First-principles data

DFT-PBEsol predicts that the v<sub>Al</sub><sup>0</sup> defect in Sc<sub>3</sub>AlN<sub>4</sub> in R-3m (32-atom supercell) (remark: doubtful: the moment doesn't fit the electron count, so bands are partly filled on this k-mesh) has a cell spin magnetic moment of 0.838 μB and a maximum local spin moment of 0.097 μB. PBE+D3(BJ) gives the v<sub>Sn</sub><sup>0</sup> defect in SnSi<sub>3</sub>C<sub>4</sub> in P3m1 (-1.5% biaxial strain in the (0001) plane of the ordered structure, 32-atom supercell) (remark: doubtful: the moment doesn't fit the electron count, so bands are partly filled on this k-mesh) a cell spin magnetic moment of 0.994 μB and a maximum local spin moment of 0.325 μB.